HSE06 gives InSbS2 in C2/m an avg. NN distance at the S site (4 neighbors) of 2.699 Å. r2SCAN+D3(BJ) gives BiSb3As4S4 in Cm an avg. NN distance at the S site (4 neighbors) of 2.804 Å. rev-vdW-DF2 predicts that copper cadmium tin sulphide in C2 has an avg. NN distance at the S site (4 neighbors) of 2.580 Å.